Calculated properties

At the rev-vdW-DF2 level, HI adsorbed on Mo(321) already carrying 5.4 I adatoms per square nanometre (1.11 nm² cell) (remark: this method missed its lab check on clean surfaces) shows a binding energy to the surface (negative if bound) of -0.26 eV. At the LAK on r²SCAN geometries level, an In atom (bonded to 5 O; 3.66 Å from the defect) at interstitial H (charge -1; as H on metal; nearest metals Zn at 1.6 Å, In at 1.9 Å, Zn at 2.5 Å, Ga at 3.5 Å and Ga at 3.5 Å) in amorphous-phase InGaZnO₄ (remark: such values missed their lab check, which had only other elements; a learned potential made the glass; usually not the lowest form at this charge; the sign means little, as η is near 1) shows a ¹¹⁵In nuclear quadrupole coupling constant (C_Q) of 181 MHz. At the optB88-vdW//rev-vdW-DF2 level, Hf(NH)F₃* → Hf(HF)NF₂* on Hf/N-terminated HfN(100) (remark: this method puts whole depositions too far uphill) shows a Δ_rE for separately adsorbed species of 3.04 eV. At the optB86b-vdW on r²SCAN geometries level, a Re-for-Ti substitution (Re_Ti) in AlTi₂N in P6₃/mmc, hexagonal (remark: not checked against measurements) shows a defect formation energy of dissolved Re, chemical potentials fixed by bulk Re and bulk Ti of 2.29 eV. According to r²SCAN+rVV10 on rev-vdW-DF2 geometries, an ordered monolayer of the phosphonic acid C11H25O4P (R-PO(OH)2 → RPO3H* + H*, R = 11-hydroxyundecyl, H* on a surface anion) on bare AlN(10-10) (3.24 molecules per nm², 1 per cell) (remark: this kind of calculation missed its lab check; such changes were mostly too negative; protons moved, so the layer isn't quite the equation's product) has a ΔΦ (vacuum level shift, no band bending) of 1.36 eV. At the r²SCAN level, the 14 O atoms (those within 4 Å of the defect) at an O vacancy (charge +2; the missing O was bonded to 2 Ga and 1 Zn; nearest metals Ga at 1.9 Å, Zn at 2.6 Å, Ga at 2.6 Å, Ga at 3.3 Å and Zn at 3.4 Å) in amorphous InGaZnO_x (In/Ga/Zn molar ratio 1/3/2) (remark: not checked against measurements; a learned potential made the glass; without the cell's charged background, about 0.2 eV higher per unit of positive charge) shows an average initial-state O 1s core-level binding energy shift relative to the same atoms in the defect-free structure of -0.13 eV. At the HISS level, a Si dangling bond (backed by three Si, a centre of the Pb family) with added SH near the interface of Si₄O₅N₂/Si(001) (0.9 Å into the Si from interface 1) (remark: one site in one model; one charge is only metastable; a lower structure may be missing; the passivant also bonds to other atoms; the same calculation in HSE06 missed its lab check) shows a defect level (+1/0) above E_V of silicon of -1.61 eV. At the HSE06 + one-dimensional multiphonon theory level, a Rh-for-Ga substitution (Rh_Ga) in GaP (net spin 2 μB at charge 0 and 3 μB at charge -1, in a metastable form at charge 0) (remark: from an extrapolated curve; other routes probably dominate; such values missed their lab check badly, and real capture can be far faster) shows a direct nonradiative multiphonon hole capture cross section at room temperature, initial charge state -1 of 2.2e-22 cm², a direct nonradiative multiphonon hole capture cross section at T = 150 K, initial charge state -1 of 1.2e-24 cm², a direct nonradiative multiphonon hole capture cross section at T = 450 K, initial charge state -1 of 1.1e-20 cm², a direct multiphonon hole capture coefficient at room temperature for the defect in charge state -1 of 3.1e-15 cm³/s and an E_a(σ_p) near 300 K, q = -1 before capture of 0.24 eV.